Computed values

Crystal & Symmetry & Case & Theory & Remark & Apparent carrier density from the size of the mean Hall coefficient at 295 K [×10²² cm⁻³] & Hall mobility at 295 K per nm of mean free path [cm²/(V s)] \\
\hline
orthorhombic niobium nickel phosphide NbNiP2 & #62 & r2SCAN-relaxed structure, b < a < c & LAK + Boltzmann transport with a constant mean free path & the same calculation in r2SCAN missed its lab check & 2.02 & 1.19 \\
orthorhombic LaAl intermetallic & #63 & structure relaxed with r2SCAN, axes chosen so that a > b > c & HSE06 + Boltzmann transport with a constant mean free path & the same calculation in r2SCAN missed its lab check; so anisotropic that a polycrystal's value can lie far from the mean & 1.12 & 1.38 \\
Pt5TlP & P4/mmm & r2SCAN structure & r2SCAN + Boltzmann transport with a constant mean free path & this method missed its lab check & 1.08 & 2.18 \\
orthorhombic YNiGa intermetallic & #62 & r2SCAN-relaxed structure, b < a < c & HSE06 + Boltzmann transport with a constant mean free path & the same calculation in r2SCAN missed its lab check & 2.13 & 1.79 \\
La2RhSi3 & P6/mmm & r2SCAN structure & PBEsol + Boltzmann transport with a constant mean free path & the same calculation in r2SCAN missed its lab check & 0.857 & 2.42 \\
tetragonal palladium silver phosphide Pd5AgP & #123 & r2SCAN-relaxed structure & PBEsol + Boltzmann transport with a constant mean free path & the same calculation in r2SCAN missed its lab check & 4.23 & 1.19 \\
hexagonal calcium nickel arsenide Ca2Ni12As7 & #174 & r2SCAN-relaxed structure & HSE06 + Boltzmann transport with a constant mean free path & the same calculation in r2SCAN missed its lab check; the mean Hall coefficient's sign depends on the scattering that is assumed; so anisotropic that a polycrystal's value can lie far from the mean & 6.24 & 0.560 \\
tetragonal lanthanum magnesium silicide LaMgSi2 & #141 & r2SCAN-relaxed structure & LAK + Boltzmann transport with a constant mean free path & the same calculation in r2SCAN missed its lab check; so anisotropic that a polycrystal's value can lie far from the mean & 2.24 & 0.842 \\
LiMgPdSn & F-43m & r2SCAN structure & r2SCAN + SOC + Boltzmann transport with a constant mean free path & the same calculation in r2SCAN missed its lab check & 2.40 & 2.14 \\
Y2CuGe6 & Amm2 & r2SCAN structure, axes b < a < c & HSE06 + Boltzmann transport with a constant mean free path & the same calculation in r2SCAN missed its lab check & 0.724 & 3.43 \\
tetragonal palladium indium selenide Pd5InSe & #123 & r2SCAN-relaxed structure & LAK + Boltzmann transport with a constant mean free path & the same calculation in r2SCAN missed its lab check & 1.03 & 2.81 \\
ZrCu2Cd & Fm-3m & r2SCAN structure & r2SCAN + Boltzmann transport with a constant mean free path & this method missed its lab check & 1.67 & 2.36 \\